Ag2RhI6 in R-3
functional: r2SCAN+D3(BJ)
volume per atom: 31.9 Å3/atom

Cr2Co5Ir in I4/mmm
functional: MACE-MPA-0 (machine-learned potential)
arithmetic mean of the Voigt and Reuss shear moduli: 141.6 GPa
Hill-averaged Young's modulus: 346.1 GPa
highest Γ-point phonon frequency of the simulation cell: 261.6 1/cm
νH: 0.222
polycrystalline longitudinal elastic wave velocity vl: 6.121 km s⁻¹
transverse wave speed cT in a polycrystalline solid: 3.657 km s⁻¹

A15 Ti3Ir, rhodium atom occupying an iridium lattice site, substitution level 1/8
functional: r2SCAN
substitution energy: 0.76 eV

MgCdSe2 in Pmc2_1, neutral missing selenium atom (site 2 of 2), pure-element reservoirs, 32-atom supercell
functional: HSE06
remark: doubtful: it includes the strain energy of another functional's geometry
formation energy: 3.37 eV

HfMoPt4Si6 in Pm, aluminum atom occupying a silicon lattice site (next to 2 Hf, 2 Mo and 2 Pt), substitution level 1/12
functional: HSE12s
average DOS within approximately ±0.4 eV of the Fermi level: 0.245 states/eV per atom

Ca2PdH4 (100) in I4/mmm, d_slab = 3.5 Å
functional: MGGAC
electron affinity: 2.91 eV

Ba2SiO4 (010) in P2_1/m, d_slab = 8.5 Å
functional: HSE12s
computed smallest valence-to-conduction band gap at the same k-point: 4.842 eV

La2HfZrO7 in Imma, neutral missing hafnium atom, pure-element reservoirs, 44-atom supercell
functional: MACE-MPA-0+D3(BJ) (machine-learned potential)
formation energy: 16.24 eV